Simulation summary

Crystal	Symmetry	System	Functional	Remark	Result
Lu₄SnTe₄	#12	-	PET-OMAD-S (machine-learned potential)	-	lowest zone-center optical phonon frequency (negative if imaginary) 29.41 cm^-1
C₂₆H₁₈N₄Ni	#36	at a pressure of 1.5 GPa	HSE06	-	calculated smallest direct gap 2.086 eV; hole effective mass m_h* harmonically averaged over directions 1.839 mₑ
Au₄Ge₃La	#123	-	HSE06	-	calculated bandgap energy 0.00 eV
ferrocene (C₁₀H₁₀Fe)	#14	at a pressure of 1 GPa	HSE06+D3(BJ)	-	atomic volume 8.3 A^3/atom
Mo₅Ta₃	#123	-	HSE12s	-	B_0 262 GPa
AuCoGa₂La	#129	-	HSEsol	-	lowest zone-center optical phonon frequency (negative if imaginary) -165.2 cm^-1
FeCo4Pt6Mn	Pmm2	-	r²SCAN	-	density of electronic states g(E) within roughly 0.4 eV on either side of the Fermi level 0.702 states/eV per atom; spin polarization near the Fermi level -49.71 %; largest on-site spin moment 3.826 μ_B
Ba₃Fe₂NbS₉	#164	at a pressure of 2 GPa	HSE06	-	atomic volume 21.8 A^3/atom
CsMnBr3	Pm-3m	on the lattice of CsMnCl3	HSE06	-	electron band mass 0.29 mₑ
SSe₂	#4	ε_biax = -3.6% in the (001) plane, all other strains zero	GLLB-SC	doubtful	electron band mass 0.57 mₑ
Cu₄ScYZr₆	#38	-	r2SCAN+D3(BJ)-ATM	doubtful: it includes the strain energy of another functional's geometry	energy difference ΔE with respect to the I4mm ordered configuration -0.063 meV per atom
Al₂MgO₆Si	#146	-	r²SCAN	-	formation energy from the elements -3.17 eV atom⁻¹